First-principles data

Formula & Symmetry & System & Theory & Remark & Result \\
\hline
PbS$_{2}$V & P6$_{3}$/mmc, no. 194 & (11-20) biaxial strain, ε = -3% & PET-MAD-S 1.6 (machine-learned potential) & - & V/N 19 Å3/atom \\
cubic O$_{3}$SrZr & - & (111) biaxial strain, ε = +1% & WC & - & hole effective mass m$_{h}$* harmonically averaged over directions 1.248 m₀; E$_{strain}$ 2.510 meV per atom; ⟨σ$_{∥}$⟩ (tension positive) 2.783 GPa \\
Cs2PbSnI6 & P4/mmm & - & DFT (PBE) & without LO-TO splitting & highest-frequency Γ mode without LO–TO splitting 107 1/cm \\
ordered Si$_{0.5}$Ge$_{0.25}$Sn$_{0.25}$ & P3m1, no. 156 & (0001) biaxial strain, ε = -1.5% & GFN1-xTB (tight binding) & - & E$_{strain}$ 3.398 meV per atom; ⟨σ$_{∥}$⟩ (tension positive) -1.315 GPa \\